At the r2SCAN+rVV10 level, the band of the O-H stretch of hydrogen-bonded OH bonded to two Hf (the highest in wavenumber of 3 such; one mode per cell) at the reacting site after the step O-H* + TaCl5 → O-TaCl4* + HCl on HfO2(-111) (monoclinic, hydroxylated, terminal OH 2.3/nm², bridging OH 2.3/nm²) (cell area 1.3 nm²) (remark: such values missed their lab check in r2SCAN+rVV10; the product may have lower forms; rough for a hydrogen-bonded group) shows a fundamental frequency in the Morse oscillator model of 3130 1/cm.
According to DFT-r2SCAN, vacancy-assisted lithium migration in HfC (hafnium carbide) in Fm-3m, No. 225 (substituting for Hf, as a complex with a vacant Hf site) has a q_Bader(Li) at the transition state of 0.85 e, a transition-state lithium magnetic moment of 0 μ_B, a defect relaxation volume in the saddle-point configuration of 4.0 Å^3 and a shortest Li–C separation in the transition-state geometry of 1.94 Å.
According to HSE06 on r2SCAN geometries, an O atom (bonded to 2 In and 2 Zn; 3.53 Å from the defect) at interstitial H (charge +1; as a hydroxyl; nearest metals Zn at 2.4 Å, Zn at 2.6 Å, In at 2.7 Å, In at 2.9 Å and In at 2.9 Å) in amorphous In-Zn oxide (In:Zn = 2:1) (remark: such values missed their lab check; a learned potential made the glass; the sign means little, as η is near 1) has a C_Q(¹⁷O) of 3.43 MHz.
At the ωB97M-V//ωB97X-D3(BJ) level, gaseous InCl2(NiPr2) (name: dichloro(diisopropylamido)indium) (remark: not checked against measurements; the ion is at best metastable) shows an AIE of 7.59 eV.